Computed values

crystal; case; method; remark; thermochemical threshold energy at 0 K [eV]
gas-phase dissociative ionization e⁻ + Mo(OEt) → Mo⁺ + OEt + 2 e⁻; -; PBE0-D3(BJ)//ωB97X-D3(BJ); "not checked against measurements; a structure keeps a stray imaginary mode"; 10.05
gas-phase dissociative ionization e⁻ + AlH2(OiPr) → AlH2 + OiPr⁺ (rearranged) + 2 e⁻; -; ωB97M-V//ωB97X-D3(BJ); not checked against measurements; 10.60
the gas-phase dissociative electron attachment e⁻ + SiHF2I → SiF2I + H⁻; -; CCSD(T)//ωB97X-D3(BJ); not checked against measurements; 3.27
the gas-phase dissociative electron attachment e⁻ + Mo(NtBu)(OH) → Mo(NtBu) + OH⁻; -; r2SCAN-D4//ωB97X-D3(BJ); "not checked against measurements; a ground state's spin is unsure"; 3.79
gas-phase dissociative electron attachment e⁻ + SnMe(OH)2 → Sn(OH)2⁻ + CH3; -; PBE0-D3(BJ)//ωB97X-D3(BJ); not checked against measurements; 0.26
gas-phase EI fragmentation pathway SiF(OH) + e⁻ → Si(OH) + F⁺ + 2e⁻; -; r2SCAN-D4//ωB97X-D3(BJ); not checked against measurements; 23.95
gas-phase dissociative electron attachment e⁻ + In(allyl)2 → In(allyl) + allyl⁻; -; ωB97M-V//ωB97X-D3(BJ); "not checked against measurements; a structure keeps a stray imaginary mode"; -0.18
dissociative electron capture by gaseous RhOI2 to give RhOI + I⁻; -; r2SCAN-D4//ωB97X-D3(BJ); not checked against measurements; -0.71
the gas-phase dissociative electron attachment e⁻ + MoCl4(NCMe) → MoCl3(NCMe) + Cl⁻; NCMe: acetonitrile; r2SCAN-D4//ωB97X-D3(BJ); not checked against measurements; 0.03
the gas-phase ion-pair formation e⁻ + SnCl2(OtBu) → SnCl2⁻ + OtBu⁺ (rearranged) + e⁻; -; PBE0-D3(BJ)//ωB97X-D3(BJ); not checked against measurements; 5.67
gas-phase EI fragmentation pathway GeFI3 + e⁻ → GeI3 + F⁺ + 2e⁻; -; PBE0-D3(BJ)//ωB97X-D3(BJ); not checked against measurements; 22.02
reaction MoCl(CO)5(g) + e⁻ → Mo(CO)5⁻(g) + Cl(g); -; ωB97M-V//ωB97X-D3(BJ); "not checked against measurements; far from the other functionals"; 1.05
gas-phase ion-pair formation e⁻ + Ga(NHMe)3 → Ga(NHMe)2⁻ + NHMe⁺ (rearranged) + e⁻; -; PBE0-D3(BJ)//ωB97X-D3(BJ); not checked against measurements; 7.96
Co(CO)⁺ + NO + 2e⁻ channel in electron ionization of gas-phase Co(CO)(NO); -; B2GP-PLYP-D3(BJ)//ωB97X-D3(BJ); not checked against measurements; 8.57
the gas-phase dissociative electron attachment e⁻ + CuI2 → CuI⁻ + I; -; PBE0-D3(BJ)//ωB97X-D3(BJ); "not checked against measurements; the double hybrid and the other functionals disagree"; 0.48
gas-phase ion-pair formation e⁻ + Mo(iPr)Cl5 → MoCl5⁻ + iPr⁺ + e⁻; -; ωB97M-V//ωB97X-D3(BJ); "not checked against measurements; far from the other functionals"; 3.30
gas-phase dissociative electron attachment e⁻ + B(vinyl)Cl2 → B(vinyl)Cl⁻ + Cl; -; CCSD(T)//ωB97X-D3(BJ); "not checked against measurements; a ground state's spin is unsure"; 4.38
gas-phase EI fragmentation pathway SeI4 + e⁻ → SeI3 + I⁺ + 2e⁻; -; r2SCAN-D4//ωB97X-D3(BJ); not checked against measurements; 10.96
the gas-phase dissociative electron attachment e⁻ + NbMe2 → NbMe + CH3⁻; -; PBE0-D3(BJ)//ωB97X-D3(BJ); not checked against measurements; 2.80
gas-phase dissociative electron attachment e⁻ + InMe2(PH3) → InMe2⁻ + PH3; -; B2GP-PLYP-D3(BJ)//ωB97X-D3(BJ); not checked against measurements; -0.97
reaction SiH3(SH)(g) + e⁻ → SiH2(SH)⁻(g) + H(g); -; B2GP-PLYP-D3(BJ)//ωB97X-D3(BJ); not checked against measurements; 2.12
the gas-phase dissociative ionization e⁻ + AsCl2Br → AsCl2 + Br⁺ + 2 e⁻; -; CCSD(T)//ωB97X-D3(BJ); not checked against measurements; 14.20
the gas-phase ion-pair formation e⁻ + Ni(CO)2(N2) → Ni(CO)2⁻ + N2⁺ + e⁻; -; B2GP-PLYP-D3(BJ)//ωB97X-D3(BJ); "not checked against measurements; the double hybrid and the other functionals disagree; spin-contaminated"; 17.78
electron ionization of gaseous InO(OH) with neutral loss of InO to leave OH⁺ and 2 free electrons; -; B2GP-PLYP-D3(BJ)//ωB97X-D3(BJ); not checked against measurements; 16.02